Calculations on Mn on W's site beside O on Se's site in free-standing monolayer 2H-WSe₂ with HSE06 hybrid DFT yield a stable charge state at midgap Fermi level of 0.00 e, a maximum stable charge state of 0.00 e and a most negative stable charge state of -1 e.
With r2SCAN+rVV10, we obtain for vanadium on Mo's site beside O on Se's site in free-standing monolayer 2H-MoSe2 a stable charge state at midgap Fermi level of -1 e.
Calculations on Sb on Se's site in free-standing monolayer 1T-SnSe2 with rev-vdW-DF2 yield a stable charge state at midgap Fermi level of 1 e.
Calculations on Te on S's site beside a vacancy of S across the layer in free-standing monolayer 2H-WS₂ with HSE06 hybrid DFT yield a stable charge state at midgap Fermi level of 0.00 e, a maximum stable charge state of 0.00 e and a most negative stable charge state of -1 e.